Q: What does r2SCAN meta-GGA give for Cd impurity at the (11-21) symmetric tilt boundary with [1-100] tilt axis in hexagonal close-packed Ti (solute on the Ti site 0.9 Å away from the interface plane, boundary area of 0.74 nm² per solute atom) (remark: this method missed its lab check)?
A: The segregation energy relative to a substitutional site in bulk Ti (negative = favorable segregation) is -0.04 eV.